First-principles data

A gain peak (mostly the symmetric B-H stretch of BH2 bonded to Si) in the infrared difference spectrum (after less before, reacting groups only, field normal to the surface, 20 cm-1 line width) of the step BH3(g) → BH2* + H* (at an adatom and the nearest rest atom (bare Si and bare Si)) on clean Si(111) surface in its 2×2 reconstruction with adatoms (1.5 nm² cell) was studied in r²SCAN+rVV10 (remark: not checked against measurements; the product may have lower forms), where its infrared intensity gained (per cell, as that of one line of the same height) equals 22 km/mol.

Within r²SCAN+rVV10, a gain peak (mostly the O-H stretch of hydrogen-bonded OH bonded to Si) in the infrared difference spectrum (after less before, reacting groups only, field normal to the surface, 20 cm-1 line width) of the step O-H* + Hf(MeCp)2Me(OMe) → O-Hf(MeCp)2Me* + MeOH on (101) surface of α-cristobalite SiO<sub>2</sub> with 4.9 Q³ silanols/nm² (1.6 nm² cell) (remark: not checked against measurements; the product may have lower forms) is found to have an infrared intensity gained (per cell, as that of one line of the same height) of 190 km/mol.